Simulation summary

r²SCAN run on La5Si2Sb (Fmmm), neutral Sb vacancy, 32-atom cell (remark: doubtful: the cells may differ in a second way, such as a distortion that only some of them made, so their differences needn't come from the stated change) finished: average outward movement of the atoms coordinating the defect site = 0.006 Å, greatest distance moved by any host atom = 0.299 Å